Calculations on BaSb2B2O7 (space group R32) with r2SCAN+D3(BJ) yield a directionally averaged hole effective mass (harmonic mean) of 1.115 m_e. Calculations on ordered In0.4Ga0.4Al0.2As (space group I-4m2) with r2SCAN yield a directionally averaged hole effective mass (harmonic mean) of 0.119 m_e.